DFT results

formula  symmetry  method  remark  compression modulus [GPa]  lab value
Al2V3HfC2  P3m1, trigonal  DFT (PBEsol)  -  169  -
RuSn  Pm-3m  DFT (r2SCAN)  -  191  -
GaAl3Ba2Se8  Pm, monoclinic  DFT (PBEsol)  -  31  -
Cu4TiTe4  I-42m  PET-OMAD-S (machine-learned potential)  -  59  -
ZnOsNa2C6N6  Fm-3m, cubic  MACE-MPA-0 (machine-learned potential)  -  69  -
Rb2Sb2STe3  P1, triclinic  DFT (PBEsol)  -  12  -
AlAgSc  Amm2, orthorhombic  DFT (PBEsol)  doubtful: it relaxed to a cell whose proportions differ from the given one's by over 8%  92  -
Ni2PtSi  I4/mcm, tetragonal  MACE-MPA-0 (machine-learned potential)  -  204  -
SnHg2GeAs4  I-42m, tetragonal  DFT (PBEsol)  -  58  -
SnHgAsSb  I2_12_12_1, orthorhombic  PET-OMAD-S (machine-learned potential)  -  47  -
Zn4Hg2S5Se  R3m, rhombohedral  CAM-B3LYP  -  69  -
InTlNa2Cl4  P2/m, monoclinic  DFT (PBEsol)  -  23  -
InRh2Fe  P4/mmm, tetragonal  DFT (PBEsol)  -  196  -
ordered AlAs0.4Sb0.6  I-4m2, tetragonal  DFT (PBEsol)  -  60  -
Ga3AsBi2  Cmc2_1, orthorhombic  DFT (PBEsol)  -  49  -
NiPt7  Fm-3m, cubic  DFT (PBEsol)  -  278  -
Mg3GaC  Pm-3m  SevenNet-l3i5 (machine-learned potential)  -  65  -
GaSiO3  P-31m  SevenNet-0 (machine-learned potential)  -  116  -
AlZn2PdGd  Imm2, orthorhombic  MACE-MPA-0 (machine-learned potential)  -  74  -
TiPbO3  P2_1/m, monoclinic  DFT (PBEsol)  -  49  TiPbO3 (tetragonal perovskite, P4mm): bulk modulus 88 GPa (single crystal, Brillouin light scattering)
Mg2BaAs2  I4/mmm, tetragonal  PET-OMAD-S (machine-learned potential)  -  41  -
RuSr2N2  I4/mmm, tetragonal  DFT (PBEsol)  -  73  -
PtZrSi  Pnma, orthorhombic  DFT (PBEsol)  -  200  -
GaPd3Ca2  R-3m, rhombohedral  hybrid DFT (HSE06)  -  87  -